DFT results

At the HSE06 level, the (10-10) surface of YSc3Ni4 in R-3m (3.8 Å film) shows a work function of 2.6 eV.